Calculated properties

With DFT (r2SCAN), we obtain for HfTa3SiB3O16 (P-4m2, tetragonal) a K0 of 284 GPa. Calculations on Gd3BiO3 (C2/m, monoclinic) with DFT (r2SCAN) yield an E_form of -2.96 eV per atom. Calculations on MgZn2S3 (Cmc21) with G0W0@r²SCAN (with r²SCAN's spin-orbit coupling added) yield a calculated G0W0+SOC direct band gap of 4.32 eV and a calculated G₀W₀+SOC gap difference Eg(direct) − Eg(fundamental) of 0.00 eV. Calculations on 4H-GaAs (P63mc, hexagonal) with hybrid DFT (HSE06) yield a calculated lowest direct bandgap of 1.45 eV. Experimentally, GaAs (sphalerite, F-43m) has a band gap of 1.42 eV (298 K). Calculations on BeSiAs2 (Pmc21) with r²SCAN+rVV10 yield a crystallographic density Dx of 4.14 g/cm3, an energy above the convex hull of competing phases of 16 meV/atom and a cohesive energy of 3.99 eV per atom. Calculations on PbSn2O6 (P42/mnm, tetragonal) with the study of doping limits (r²SCAN, against HSE06's band edges) yield a p-type Fermi-level pinning energy above the valence-band maximum of 0.50 eV and an n-type pinning energy below the CBM of -2.13 eV. With r²SCAN+rVV10, we obtain for W2Be17 (R-3m, rhombohedral) a volume of 8.4 Å3/atom. Calculations on LiB3N (P21/c, monoclinic) with DFT (r2SCAN) yield a crystallographic density Dx of 2.19 g/cm3, an energy above the convex hull of competing phases of 266 meV/atom and a cohesive energy of 5.41 eV per atom. With DFT (r2SCAN), we obtain for Y5Co4Al3 (Pmc21, orthorhombic) a crystallographic density Dx of 5.35 g/cm3, a cohesive energy of 4.43 eV per atom and a D(EF) of 0.598 per eV per atom. With an optimally tuned hybrid with spin-orbit coupling, we obtain for Mg2CdZn2S5 (Pmm2, orthorhombic) a calculated Eg of 4.05 eV. Calculations on Fe4As2O9 (P321) (element: O) with r²SCAN+U yield an energy to create one oxygen vacancy on a crystal facet of 3.66 eV. With r²SCAN+rVV10, we obtain for LiMg3InO5 (Cmcm) a volume of 9.8 Å3/atom.